Q: What does RS-DDH give for ZrMoWO8 [P3m1]?
A: The calculated band gap is 5.87 eV.

Task: estimate the MACE-MPA-0 (machine-learned potential) result for orthorhombic Sr$_{2}$Y$_{2}$LiAgSe$_{6}$ [Amm2].
Answer: minimum optical phonon frequency ω$_{min}$ at the Γ point (imaginary modes negative) 39.71 cm-1

Task: estimate the SCAN result for δ-Pd2Al3 [P-3m1] (+2% biaxial strain in the (11-20) plane).
Answer: volume 16.0 Å³ per atom

Task: estimate the hybrid DFT (HSE06) result for monoclinic Ba$_{2}$CuNiO$_{4}$ [C2/m] (under biaxial strain of -2% in the (001) plane).
Answer: a 8.986 Å, lattice parameter b 5.713 Å, lattice parameter c 4.847 Å, crystal density 6.151 g/cc, mean nearest-neighbour (NN) spacing 2.075 Å and shortest Cu nearest-neighbour distance 1.947 Å